Computed values

| crystal | space group | method | wavenumber of the lowest-lying optical phonon at the Brillouin zone centre (negative if imaginary) [cm-1] |
|---|---|---|---|
| CuPt2Y | I4/mmm, No. 139 | BEEF-vdW | 95.42 |